Simulation summary

## α-V2O5 (Pmmn), Mg substituting for V, 25% Mg
r2SCAN meta-GGA results
average distance from the dopant site to its 5 nearest neighbors: 2.106 Å
ΔV_atom/V_atom: 8.208 %

## yttrium hexaboride (Pm-3m), Cl at the B position (Cl_B), 1-in-24 replacement
DFT (PBEsol) results
average distance from the dopant site to its 5 nearest neighbors: 2.363 Å
ΔV_atom/V_atom: 6.483 %

## La2Rh3NiAs4 (P-4m2), Ge at the As position (Ge_As) (site 3 of 3), 6.25% Ge doping
r2SCAN meta-GGA results
remark: doubtful: the cells may differ in a second way, such as a distortion that only some of them made, so their differences needn't come from the stated change
average distance from the dopant site to its 5 nearest neighbors: 2.483 Å

## Ba2LaAg5S6 (C2/m), O substituting for S (next to 5 Ag), 1 in 12
r2SCAN meta-GGA results
remark: doubtful: the result may have an error that comes from the set-up or the analysis
average distance from the dopant site to its 5 nearest neighbors: 2.499 Å

## Ti2CoCu3Al2 (Pm), Ga at the Al position (Ga_Al) (5-fold site), 1-in-8 replacement
r2SCAN meta-GGA results
remark: doubtful: the result may have an error that comes from the set-up or the analysis
average distance from the dopant site to its 5 nearest neighbors: 2.529 Å

## Sr2Rh2Ga3 (C2/m), Co at the Rh position (Co_Rh), 1-in-8 replacement
r2SCAN meta-GGA results
average distance from the dopant site to its 5 nearest neighbors: 2.474 Å
ΔV_atom/V_atom: -0.800 %

## alpha-magnesium sesquicarbide, Sb at the Mg position (Sb_Mg), 1-in-12 replacement
r2SCAN meta-GGA results
remark: doubtful: the result may have an error that comes from the set-up or the analysis
average distance from the dopant site to its 5 nearest neighbors: 2.602 Å

## RbSO2H (C2/m), Ba at the Rb position (Ba_Rb) (5-fold site), 1-in-8 replacement
HSE06 hybrid DFT results
remark: doubtful: the result may have an error that comes from the set-up or the analysis
average distance from the dopant site to its 5 nearest neighbors: 2.892 Å

## barium indate (C2/c), Zn at the In position (Zn_In), 1-in-8 replacement
r2SCAN meta-GGA results
remark: doubtful: the result may have an error that comes from the set-up or the analysis
average distance from the dopant site to its 5 nearest neighbors: 2.170 Å

## HfW3N2 (P4mm), Bi at the W position (Bi_W) (site 3 of 3), 16.7% Bi doping
r2SCAN meta-GGA results
remark: doubtful: the cell's symmetry or starting geometry may have kept it from a lower structure
average distance from the dopant site to its 5 nearest neighbors: 2.321 Å

## tetragonal WO3 (P4/ncc), Ni substituting for W, 12.5% Ni
r2SCAN meta-GGA results
remark: doubtful: the cells may differ in a second way, such as a distortion that only some of them made, so their differences needn't come from the stated change
average distance from the dopant site to its 5 nearest neighbors: 1.819 Å